Relaxed structures from a DFT study of these cases:
- HfCl4 adsorbed on a full inhibitor layer of benzenethiol (bound by PhSH → C6H5S* + ½ H2; 1.9 per nm²) on bare Ru(0001)
- the reaction HfCl4 → HfCl3* + Cl* at a full inhibitor layer of benzenethiol (bound by PhSH → C6H5S* + ½ H2; 1.9 per nm²) on bare Ru(0001)
- HfCl4 adsorbed on a full inhibitor layer of benzenethiol (bound by PhSH → C6H5S* + ½ H2; 1.9 per nm²), less one molecule per cell, on bare Ru(0001)
- the reaction HfCl4 → HfCl3* + Cl* at a full inhibitor layer of benzenethiol (bound by PhSH → C6H5S* + ½ H2; 1.9 per nm²), less one molecule per cell, on bare Ru(0001)

They can include metastable forms and reference structures, such as a clean host or a free molecule. Learned potentials proposed many of the starting structures, and made any amorphous part.

A slab (C12Cl4H10HfRu100S2), relaxed in r2SCAN+rVV10 with the first 50 atoms held:
129
Lattice="13.485 0 0 -6.7425 11.6784 0 0 0 22.5" pbc="T T F"
Ru 0 1.557 6
Ru 2.697 1.557 6
Ru 5.394 1.557 6
Ru 8.091 1.557 6
Ru 10.788 1.557 6
Ru -1.349 3.893 6
Ru 1.348 3.893 6
Ru 4.045 3.893 6
Ru 6.742 3.893 6
Ru 9.439 3.893 6
Ru -2.697 6.229 6
Ru 0 6.229 6
Ru 2.697 6.229 6
Ru 5.394 6.229 6
Ru 8.091 6.229 6
Ru -4.046 8.564 6
Ru -1.349 8.564 6
Ru 1.348 8.564 6
Ru 4.045 8.564 6
Ru 6.742 8.564 6
Ru -5.394 10.9 6
Ru -2.697 10.9 6
Ru 0 10.9 6
Ru 2.697 10.9 6
Ru 5.394 10.9 6
Ru 1.348 0.779 8.126
Ru 4.045 0.779 8.126
Ru 6.742 0.779 8.126
Ru 9.439 0.779 8.126
Ru 12.136 0.779 8.126
Ru 0 3.114 8.126
Ru 2.697 3.114 8.126
Ru 5.394 3.114 8.126
Ru 8.091 3.114 8.126
Ru 10.788 3.114 8.126
Ru -1.349 5.45 8.126
Ru 1.348 5.45 8.126
Ru 4.045 5.45 8.126
Ru 6.742 5.45 8.126
Ru 9.439 5.45 8.126
Ru -2.697 7.786 8.126
Ru 0 7.786 8.126
Ru 2.697 7.786 8.126
Ru 5.394 7.786 8.126
Ru 8.091 7.786 8.126
Ru -4.046 10.121 8.126
Ru -1.349 10.121 8.126
Ru 1.348 10.121 8.126
Ru 4.045 10.121 8.126
Ru 6.742 10.121 8.126
Ru 8.098 1.548 10.211
Ru -0.02 1.571 10.227
Ru 2.706 1.564 10.221
Ru 5.4 1.563 10.247
Ru -2.691 6.233 10.203
Ru 2.694 6.207 10.226
Ru 1.339 8.571 10.217
Ru 4.07 8.576 10.232
Ru 6.755 8.56 10.243
Ru -5.394 10.883 10.235
Ru 10.778 1.567 10.266
Ru -1.36 3.893 10.284
Ru 1.354 3.89 10.273
Ru 4.054 3.883 10.253
Ru 6.746 3.91 10.268
Ru 9.44 3.899 10.294
Ru 0.007 6.23 10.272
Ru 5.394 6.233 10.262
Ru 8.086 6.216 10.266
Ru -4.046 8.56 10.26
Ru -1.349 8.575 10.265
Ru -2.699 10.905 10.27
Ru -0.011 10.898 10.254
Ru 2.701 10.897 10.265
Ru 5.403 10.894 10.267
Ru 1.338 0.776 12.248
Ru 12.134 0.723 12.345
Ru 4.069 0.768 12.347
Ru 6.764 0.781 12.291
Ru 9.445 0.763 12.276
Ru 5.39 3.143 12.283
Ru -0.006 3.159 12.305
Ru 1.337 5.431 12.308
Ru 6.764 5.44 12.327
Ru -1.341 5.455 12.293
Ru 4.093 5.474 12.346
Ru -2.712 7.803 12.297
Ru -0.007 7.781 12.339
Ru 2.717 7.78 12.253
Ru 8.072 7.813 12.289
Ru -4.026 10.075 12.309
Ru -1.363 10.128 12.299
Ru 1.348 10.139 12.346
Ru 4.048 10.133 12.307
Ru 2.704 3.141 12.362
Ru 8.019 3.078 12.371
Ru 10.841 3.076 12.375
Ru 9.439 5.525 12.378
Ru 5.423 7.734 12.356
Ru 6.725 10.128 12.359
C 2.539 0.039 14.337
C 1.28 0.735 14.347
C 1.288 2.175 14.346
S 4.374 6.803 14.315
C 1.55 7.048 14.323
C 2.818 7.726 14.348
C 2.825 9.164 14.328
S 6.457 11.499 14.303
C 3.785 0.753 14.491
C 3.761 2.189 14.478
C 2.521 2.907 14.509
Cl -2.988 6.23 14.533
C 0.31 7.774 14.481
C 0.355 9.21 14.481
C 1.601 9.917 14.491
Cl 7.63 1.905 14.584
H 0.35 2.686 14.593
Hf 8.898 4.181 14.553
H 1.541 5.977 14.564
H 3.771 9.664 14.575
H -4.217 10.645 14.573
H 4.658 2.718 14.799
H -0.536 9.74 14.811
Cl 10.946 2.882 14.917
H 1.652 10.899 14.946
H 4.627 0.249 14.952
H 2.501 3.887 14.97
H -0.529 7.276 14.951
Cl 7.326 5.182 16.007

A slab (C12Cl4H10HfRu100S2), relaxed in r2SCAN+rVV10 with the first 50 atoms held:
129
Lattice="13.485 0 0 -6.7425 11.6784 0 0 0 22.5" pbc="T T F"
Ru 0 1.557 6
Ru 2.697 1.557 6
Ru 5.394 1.557 6
Ru 8.091 1.557 6
Ru 10.788 1.557 6
Ru -1.349 3.893 6
Ru 1.348 3.893 6
Ru 4.045 3.893 6
Ru 6.742 3.893 6
Ru 9.439 3.893 6
Ru -2.697 6.229 6
Ru 0 6.229 6
Ru 2.697 6.229 6
Ru 5.394 6.229 6
Ru 8.091 6.229 6
Ru -4.046 8.564 6
Ru -1.349 8.564 6
Ru 1.348 8.564 6
Ru 4.045 8.564 6
Ru 6.742 8.564 6
Ru -5.394 10.9 6
Ru -2.697 10.9 6
Ru 0 10.9 6
Ru 2.697 10.9 6
Ru 5.394 10.9 6
Ru 1.348 0.779 8.126
Ru 4.045 0.779 8.126
Ru 6.742 0.779 8.126
Ru 9.439 0.779 8.126
Ru 12.136 0.779 8.126
Ru 0 3.114 8.126
Ru 2.697 3.114 8.126
Ru 5.394 3.114 8.126
Ru 8.091 3.114 8.126
Ru 10.788 3.114 8.126
Ru -1.349 5.45 8.126
Ru 1.348 5.45 8.126
Ru 4.045 5.45 8.126
Ru 6.742 5.45 8.126
Ru 9.439 5.45 8.126
Ru -2.697 7.786 8.126
Ru 0 7.786 8.126
Ru 2.697 7.786 8.126
Ru 5.394 7.786 8.126
Ru 8.091 7.786 8.126
Ru -4.046 10.121 8.126
Ru -1.349 10.121 8.126
Ru 1.348 10.121 8.126
Ru 4.045 10.121 8.126
Ru 6.742 10.121 8.126
Ru 10.775 1.542 10.206
Ru -0.022 1.572 10.238
Ru 2.71 1.566 10.218
Ru -1.352 3.902 10.245
Ru 2.694 6.217 10.236
Ru 8.089 6.227 10.245
Ru 1.341 8.568 10.226
Ru 4.065 8.574 10.235
Ru 6.749 8.569 10.237
Ru -5.388 10.885 10.232
Ru -0.001 10.907 10.248
Ru 5.397 1.565 10.252
Ru 8.102 1.558 10.267
Ru 1.355 3.892 10.262
Ru 4.056 3.884 10.254
Ru 6.745 3.889 10.274
Ru 9.439 3.901 10.263
Ru -2.693 6.219 10.268
Ru -0.002 6.238 10.26
Ru 5.389 6.226 10.264
Ru -4.043 8.562 10.254
Ru -1.35 8.563 10.258
Ru -2.704 10.905 10.26
Ru 2.688 10.889 10.258
Ru 5.393 10.889 10.264
Ru 1.347 0.783 12.239
Ru 6.742 0.772 12.279
Ru 9.468 0.78 12.285
Ru 12.145 0.761 12.34
Ru -0.025 3.127 12.305
Ru 5.417 3.122 12.3
Ru 10.83 3.065 12.284
Ru 1.357 5.442 12.271
Ru 6.742 5.437 12.287
Ru 9.418 5.512 12.341
Ru 5.446 7.726 12.317
Ru -2.69 7.824 12.286
Ru -0.025 7.814 12.287
Ru 2.65 7.759 12.314
Ru 8.085 7.82 12.277
Ru -4.018 10.067 12.312
Ru -1.361 10.118 12.279
Ru 6.747 10.143 12.339
Ru 4.074 0.767 12.355
Ru 2.709 3.145 12.356
Ru 8.083 3.08 12.37
Ru -1.319 5.452 12.361
Ru 4.056 5.489 12.362
Ru 1.276 10.133 12.407
Ru 4.042 10.14 12.422
C 1.304 0.775 14.345
C 1.285 2.215 14.348
S 4.583 6.717 14.328
S 6.503 11.526 14.275
C 2.571 0.094 14.35
C 1.991 7.9 14.42
C 3.405 8.075 14.357
C 3.801 0.828 14.503
C 3.753 2.265 14.489
C 2.505 2.964 14.513
C 1.146 9.094 14.467
C 3.997 9.4 14.494
C 1.72 10.401 14.53
C 3.164 10.545 14.54
H 0.339 2.704 14.607
Hf 10.379 3.848 14.647
H -4.17 10.704 14.593
Cl 9.078 5.979 14.746
H 4.645 2.807 14.8
Cl 8.12 2.753 14.846
Cl -1.097 5.375 14.845
H 1.575 6.964 14.78
H 0.13 8.965 14.83
H 2.461 3.959 14.939
H 4.997 9.452 14.907
H 3.578 11.47 14.933
H 4.651 0.337 14.964
H 1.135 11.209 14.953
Cl 11.302 2.366 16.25

A slab (C12H10Ru100S2), relaxed in r2SCAN+rVV10 with the first 50 atoms held:
124
Lattice="13.485 0 0 -6.7425 11.6784 0 0 0 22.5" pbc="T T F"
Ru 0 1.557 6
Ru 2.697 1.557 6
Ru 5.394 1.557 6
Ru 8.091 1.557 6
Ru 10.788 1.557 6
Ru -1.349 3.893 6
Ru 1.348 3.893 6
Ru 4.045 3.893 6
Ru 6.742 3.893 6
Ru 9.439 3.893 6
Ru -2.697 6.229 6
Ru 0 6.229 6
Ru 2.697 6.229 6
Ru 5.394 6.229 6
Ru 8.091 6.229 6
Ru -4.046 8.564 6
Ru -1.349 8.564 6
Ru 1.348 8.564 6
Ru 4.045 8.564 6
Ru 6.742 8.564 6
Ru -5.394 10.9 6
Ru -2.697 10.9 6
Ru 0 10.9 6
Ru 2.697 10.9 6
Ru 5.394 10.9 6
Ru 1.348 0.779 8.126
Ru 4.045 0.779 8.126
Ru 6.742 0.779 8.126
Ru 9.439 0.779 8.126
Ru 12.136 0.779 8.126
Ru 0 3.114 8.126
Ru 2.697 3.114 8.126
Ru 5.394 3.114 8.126
Ru 8.091 3.114 8.126
Ru 10.788 3.114 8.126
Ru -1.349 5.45 8.126
Ru 1.348 5.45 8.126
Ru 4.045 5.45 8.126
Ru 6.742 5.45 8.126
Ru 9.439 5.45 8.126
Ru -2.697 7.786 8.126
Ru 0 7.786 8.126
Ru 2.697 7.786 8.126
Ru 5.394 7.786 8.126
Ru 8.091 7.786 8.126
Ru -4.046 10.121 8.126
Ru -1.349 10.121 8.126
Ru 1.348 10.121 8.126
Ru 4.045 10.121 8.126
Ru 6.742 10.121 8.126
Ru -0.02 1.57 10.235
Ru 2.708 1.563 10.225
Ru 10.78 1.563 10.245
Ru 4.054 3.885 10.248
Ru -2.696 6.232 10.244
Ru 2.697 6.209 10.225
Ru 1.334 8.574 10.218
Ru 4.069 8.576 10.236
Ru 6.752 8.559 10.242
Ru -5.394 10.88 10.237
Ru -0.006 10.904 10.238
Ru 5.4 1.568 10.259
Ru 8.094 1.553 10.25
Ru -1.354 3.891 10.264
Ru 1.353 3.889 10.274
Ru 6.743 3.894 10.265
Ru 9.444 3.897 10.254
Ru 0.004 6.232 10.259
Ru 5.398 6.232 10.259
Ru 8.096 6.228 10.259
Ru -4.05 8.558 10.27
Ru -1.35 8.569 10.252
Ru -2.7 10.903 10.276
Ru 2.699 10.9 10.262
Ru 5.398 10.898 10.269
Ru 1.336 0.772 12.253
Ru 6.777 0.803 12.293
Ru 9.436 0.813 12.293
Ru 2.705 3.141 12.35
Ru 5.449 3.124 12.306
Ru 8.096 3.108 12.306
Ru 10.788 3.119 12.306
Ru -0.042 3.164 12.317
Ru -1.368 5.428 12.295
Ru 1.328 5.436 12.308
Ru 6.787 5.425 12.305
Ru 4.094 5.471 12.344
Ru 9.45 5.45 12.307
Ru -2.726 7.783 12.303
Ru -0.027 7.77 12.349
Ru 2.713 7.779 12.251
Ru 8.108 7.779 12.305
Ru -4.019 10.063 12.32
Ru -1.354 10.121 12.295
Ru 4.039 10.137 12.313
Ru 12.119 0.745 12.364
Ru 4.082 0.768 12.355
Ru 5.422 7.735 12.356
Ru 6.712 10.129 12.355
Ru 1.345 10.156 12.361
C 2.515 0.015 14.341
C 1.292 2.164 14.336
S 4.37 6.801 14.311
C 1.542 7.032 14.324
C 2.808 7.718 14.347
C 2.806 9.158 14.334
S 6.437 11.503 14.302
C 1.266 0.726 14.351
C 3.768 0.714 14.502
C 3.763 2.147 14.487
C 2.533 2.885 14.494
C 0.3 7.751 14.492
C 0.336 9.185 14.498
C 1.577 9.9 14.504
H 0.357 2.689 14.571
H 1.541 5.96 14.561
H 3.749 9.664 14.582
H -4.253 10.621 14.576
H 4.667 2.665 14.801
H -0.558 9.709 14.827
H -0.544 7.241 14.944
H 4.606 0.195 14.952
H 2.523 3.867 14.952
H 1.622 10.885 14.953

A slab (C12Cl4H10HfRu100S2), relaxed in r2SCAN+rVV10 with the first 50 atoms held:
129
Lattice="13.485 0 0 -6.7425 11.6784 0 0 0 22.5" pbc="T T F"
Ru 0 1.557 6
Ru 2.697 1.557 6
Ru 5.394 1.557 6
Ru 8.091 1.557 6
Ru 10.788 1.557 6
Ru -1.349 3.893 6
Ru 1.348 3.893 6
Ru 4.045 3.893 6
Ru 6.742 3.893 6
Ru 9.439 3.893 6
Ru -2.697 6.229 6
Ru 0 6.229 6
Ru 2.697 6.229 6
Ru 5.394 6.229 6
Ru 8.091 6.229 6
Ru -4.046 8.564 6
Ru -1.349 8.564 6
Ru 1.348 8.564 6
Ru 4.045 8.564 6
Ru 6.742 8.564 6
Ru -5.394 10.9 6
Ru -2.697 10.9 6
Ru 0 10.9 6
Ru 2.697 10.9 6
Ru 5.394 10.9 6
Ru 1.348 0.779 8.126
Ru 4.045 0.779 8.126
Ru 6.742 0.779 8.126
Ru 9.439 0.779 8.126
Ru 12.136 0.779 8.126
Ru 0 3.114 8.126
Ru 2.697 3.114 8.126
Ru 5.394 3.114 8.126
Ru 8.091 3.114 8.126
Ru 10.788 3.114 8.126
Ru -1.349 5.45 8.126
Ru 1.348 5.45 8.126
Ru 4.045 5.45 8.126
Ru 6.742 5.45 8.126
Ru 9.439 5.45 8.126
Ru -2.697 7.786 8.126
Ru 0 7.786 8.126
Ru 2.697 7.786 8.126
Ru 5.394 7.786 8.126
Ru 8.091 7.786 8.126
Ru -4.046 10.121 8.126
Ru -1.349 10.121 8.126
Ru 1.348 10.121 8.126
Ru 4.045 10.121 8.126
Ru 6.742 10.121 8.126
Ru -0.021 1.572 10.233
Ru 2.709 1.564 10.222
Ru 5.404 1.565 10.25
Ru 10.778 1.551 10.236
Ru -1.341 3.903 10.219
Ru 4.051 3.884 10.25
Ru -2.687 6.223 10.246
Ru 2.698 6.208 10.223
Ru 8.088 6.224 10.25
Ru 1.334 8.572 10.221
Ru 4.066 8.578 10.243
Ru -5.391 10.88 10.236
Ru -0.004 10.907 10.247
Ru 8.108 1.556 10.287
Ru 1.362 3.89 10.265
Ru 6.74 3.896 10.258
Ru 9.435 3.894 10.255
Ru 0.009 6.238 10.259
Ru 5.397 6.238 10.272
Ru -4.052 8.569 10.259
Ru -1.345 8.574 10.26
Ru 6.744 8.562 10.261
Ru -2.698 10.901 10.272
Ru 2.697 10.901 10.27
Ru 5.399 10.898 10.271
Ru 1.339 0.772 12.249
Ru 6.751 0.77 12.291
Ru 2.698 3.14 12.349
Ru 5.407 3.119 12.284
Ru 10.841 3.109 12.288
Ru -0.037 3.158 12.303
Ru -1.331 5.405 12.286
Ru 1.327 5.437 12.307
Ru 6.728 5.431 12.292
Ru 4.09 5.47 12.345
Ru 9.466 5.476 12.322
Ru -2.723 7.795 12.302
Ru 2.701 7.778 12.251
Ru 8.1 7.779 12.303
Ru -4.021 10.113 12.309
Ru -1.352 10.128 12.293
Ru 1.338 10.133 12.341
Ru 4.048 10.13 12.304
Ru 6.701 10.139 12.349
Ru 12.141 0.749 12.354
Ru 4.086 0.771 12.362
Ru 9.447 0.788 12.37
Ru 8.043 3.117 12.369
Ru -0.036 7.775 12.366
Ru 5.387 7.755 12.36
C 1.269 0.713 14.348
C 1.301 2.152 14.347
S 4.337 6.812 14.316
C 1.515 6.879 14.322
Cl -4.036 7.02 14.266
S 6.439 11.499 14.306
C -4.228 11.669 14.327
C 2.732 7.653 14.35
C 2.631 9.087 14.358
C 3.771 0.683 14.505
C 3.775 2.114 14.491
C 2.549 2.863 14.495
C 0.229 7.506 14.512
C 0.155 8.928 14.486
C 1.349 9.741 14.48
H 0.374 2.679 14.598
Hf 9.984 3.146 14.617
H 1.59 5.809 14.556
H 3.527 9.658 14.622
H -4.265 10.598 14.57
H 4.678 2.625 14.816
Cl 7.617 3.723 14.814
H -0.772 9.394 14.815
H -0.587 6.92 14.922
H 4.602 0.156 14.959
H 2.548 3.837 14.97
H 1.307 10.701 14.975
Cl 9.751 0.834 15.148
Cl -2 4.26 16.062

A slab (C12Cl4H10HfRu100S2), relaxed in r2SCAN+rVV10 with the first 50 atoms held:
129
Lattice="13.485 0 0 -6.7425 11.6784 0 0 0 22.5" pbc="T T F"
Ru 0 1.557 6
Ru 2.697 1.557 6
Ru 5.394 1.557 6
Ru 8.091 1.557 6
Ru 10.788 1.557 6
Ru -1.349 3.893 6
Ru 1.348 3.893 6
Ru 4.045 3.893 6
Ru 6.742 3.893 6
Ru 9.439 3.893 6
Ru -2.697 6.229 6
Ru 0 6.229 6
Ru 2.697 6.229 6
Ru 5.394 6.229 6
Ru 8.091 6.229 6
Ru -4.046 8.564 6
Ru -1.349 8.564 6
Ru 1.348 8.564 6
Ru 4.045 8.564 6
Ru 6.742 8.564 6
Ru -5.394 10.9 6
Ru -2.697 10.9 6
Ru 0 10.9 6
Ru 2.697 10.9 6
Ru 5.394 10.9 6
Ru 1.348 0.779 8.126
Ru 4.045 0.779 8.126
Ru 6.742 0.779 8.126
Ru 9.439 0.779 8.126
Ru 12.136 0.779 8.126
Ru 0 3.114 8.126
Ru 2.697 3.114 8.126
Ru 5.394 3.114 8.126
Ru 8.091 3.114 8.126
Ru 10.788 3.114 8.126
Ru -1.349 5.45 8.126
Ru 1.348 5.45 8.126
Ru 4.045 5.45 8.126
Ru 6.742 5.45 8.126
Ru 9.439 5.45 8.126
Ru -2.697 7.786 8.126
Ru 0 7.786 8.126
Ru 2.697 7.786 8.126
Ru 5.394 7.786 8.126
Ru 8.091 7.786 8.126
Ru -4.046 10.121 8.126
Ru -1.349 10.121 8.126
Ru 1.348 10.121 8.126
Ru 4.045 10.121 8.126
Ru 6.742 10.121 8.126
Ru -0.022 1.574 10.232
Ru 2.71 1.566 10.22
Ru 10.778 1.552 10.228
Ru -1.346 3.9 10.228
Ru -2.687 6.224 10.246
Ru 2.697 6.208 10.223
Ru 8.088 6.224 10.249
Ru 1.334 8.573 10.217
Ru 4.068 8.578 10.241
Ru -5.391 10.879 10.235
Ru -0.006 10.907 10.247
Ru 5.404 1.568 10.25
Ru 8.105 1.558 10.276
Ru 1.362 3.89 10.27
Ru 4.053 3.885 10.252
Ru 6.742 3.895 10.261
Ru 9.437 3.894 10.261
Ru 0.006 6.238 10.264
Ru 5.396 6.237 10.272
Ru -4.05 8.569 10.26
Ru -1.344 8.576 10.263
Ru 6.744 8.562 10.26
Ru -2.697 10.902 10.273
Ru 2.697 10.897 10.263
Ru 5.401 10.899 10.271
Ru 1.338 0.773 12.248
Ru 2.703 7.781 12.247
Ru 6.761 0.779 12.29
Ru 9.441 0.795 12.322
Ru 5.411 3.119 12.289
Ru 10.831 3.091 12.303
Ru -0.039 3.156 12.308
Ru -1.334 5.404 12.295
Ru 1.328 5.433 12.308
Ru 6.729 5.43 12.292
Ru 4.088 5.473 12.349
Ru 9.462 5.477 12.316
Ru -2.719 7.793 12.305
Ru 8.102 7.779 12.302
Ru -4.019 10.113 12.308
Ru -1.35 10.135 12.298
Ru 4.04 10.141 12.31
Ru 6.703 10.14 12.349
Ru 12.129 0.745 12.361
Ru 4.085 0.77 12.361
Ru 2.699 3.141 12.354
Ru 8.06 3.104 12.384
Ru 5.394 7.75 12.356
Ru -0.027 7.771 12.355
Ru 1.344 10.15 12.351
C 2.526 0.005 14.326
C 1.274 0.718 14.343
C 1.296 2.158 14.343
S 4.333 6.822 14.314
Cl -4.045 7.035 14.261
C 1.505 6.978 14.319
C 2.751 7.706 14.344
C 2.705 9.145 14.347
S 6.447 11.496 14.303
C 3.777 0.708 14.503
C 3.769 2.141 14.492
C 2.538 2.878 14.5
C 0.242 7.656 14.502
C 0.23 9.086 14.489
C 1.45 9.845 14.496
H 0.364 2.678 14.595
H 1.539 5.907 14.559
H 3.624 9.685 14.607
H -4.245 10.613 14.573
Hf 10.027 3.125 14.683
H 4.67 2.658 14.816
Cl 7.672 3.715 14.846
H -0.682 9.586 14.81
H -0.589 7.112 14.939
H 4.611 0.191 14.964
H 2.527 3.854 14.97
H 1.459 10.824 14.959
Cl 9.971 0.976 15.65
Cl -1.984 4.471 15.95
